pre-fluorinated monoclinic HfO₂(1̄11) (rearranged, F-bearing) that has lost 2.3 O/nm² and gained 2 F in place of each lost atom, cell area 1.31 nm² by r2SCAN+rVV10 (remark: a rebuilt layer, which a real surface needn't reach) => average Bader charge on added F atoms coordinated to 2 Hf -0.74 e, d_F-Hf (avg.), added F bound to 2 Hf 2.110 Å
initially bare Al(100), after adsorbing 18.9 Cl per nm², 1.27 nm² cell by r2SCAN+rVV10 (remark: a rebuilt layer, which a real surface needn't reach) => average Bader charge on added Cl atoms coordinated to 1 Al -0.82 e, d_Cl-Al (avg.), added Cl bound to 1 Al 2.111 Å